DFT results

GFN1-xTB (tight binding) run on ω-Ti, +1% uniaxial strain along [0001], other dimensions held finished: E(ε) − E(0) = 2.059 meV per atom, uniaxial stress (+ tensile, − compressive) = 2.344 GPa
MACE-MPA-0 (machine-learned potential) run on RhLiZnGa [#6], +0.75% uniaxial strain along [001] finished: E(ε) − E(0) = 0.306 meV per atom, uniaxial stress (+ tensile, − compressive) = 0.918 GPa
PET-OMat-S (machine-learned potential) run on Y3Cu4Ge4 [Immm], +1.5% uniaxial strain along [001] finished: E(ε) − E(0) = 2.139 meV per atom, uniaxial stress (+ tensile, − compressive) = 2.537 GPa
N12 run on BaCF [#12], +3% shear strain between [100] and [010] finished: E(ε) − E(0) = 1.270 meV per atom, shearing stress = 0.653 GPa